Calculated properties

Within GGA-PBEsol, Al2BP2As in P3m1 (-1% biaxial strain in the (10-10) plane) is found to have a strain energy per atom of 2.446 meV atom⁻¹ and a mean biaxial stress (tension positive) of -2.143 GPa. Within rVV10, Bi2Sb2S3Te3 in R-3m (remark: without LO-TO splitting) is found to have a highest-frequency Γ mode without LO–TO splitting of 227 cm⁻¹. Within HSE, Pt3Pd3Ag3In2Ga in Cmm2, No. 35 is found to have a formation energy per atom of -0.5 eV/atom. Within PET-OMat-S (machine-learned potential), Mg4PtPdGe2 in P-6m2 is found to have a formation energy per atom of -0.5 eV/atom. Within r²SCAN, Ga2BAs3 in I-4m2 (-1.5% biaxial strain in the (001) plane) is found to have a strain perpendicular to the (001) plane of 1.049 %. Within GGA-PBEsol, SnGeSi4 in I-4m2, No. 119 is found to have a c33 of 128.2 GPa, a c44 of 60.33 GPa, a νH of 0.233, a Vickers hardness (empirical model) of 7.591 GPa, a polycrystalline longitudinal elastic wave velocity vl of 6.228 km s⁻¹ and a polycrystalline transverse sound velocity of 3.674 km s⁻¹. Within HISS, Pb2CaMoO6 in C2/m, No. 12 is found to have a polycrystalline transverse sound velocity of 2.392 km s⁻¹ and a Debye characteristic temperature from elastic data of 330.4 K. Within GGA-PBEsol, Na2LiSe3 in Cm, No. 8 is found to have a hole conductivity effective mass (directional harmonic mean) of 1.071 mₑ, a G_VRH of 7.41 GPa, a Young's modulus E in the Hill approximation of 19.71 GPa, a νH of 0.329 and a polycrystalline longitudinal elastic wave velocity vl of 2.983 km s⁻¹. Na2MgZrSe4 in P2/m (-0.5% biaxial strain in the (010) plane) was studied in r²SCAN, where its longest Se bond length in the first coordination shell equals 2.994 Å and its strain perpendicular to the (010) plane equals 0.251 %. CuAlSe2 in P42/m was studied in GGA-PBEsol, where its lowest optical phonon frequency at Γ (imaginary shown as negative) equals 35.51 cm⁻¹. NaCl-type MgSe was studied in PET-OMAD-S (machine-learned potential), where its average volume per atom equals 20 Å^3/atom. ZrNbAlC in P-3m1 was studied in GGA-PBEsol, where its average volume per atom equals 16 Å^3/atom. Within r2SCAN+D3(BJ)-ATM+SOC, GeTiO4 in Cc, No. 9 ((100) biaxial strain, ε = +1%) is found to have a strain energy per atom of 0.153 meV atom⁻¹ and a mean biaxial stress (tension positive) of 0.114 GPa. Within GGA-PBEsol, Pb3GeO6 in R-3, No. 148 is found to have a bulk modulus of 121 GPa. Y3ScGe4 in Cm, No. 8 was studied in r2SCAN+SOC, where its calculated band gap Eg equals 0.0 eV. Nb4C3N in P4/mmm, No. 123 was studied in r²SCAN, where its formation energy per atom equals -0.8 eV/atom.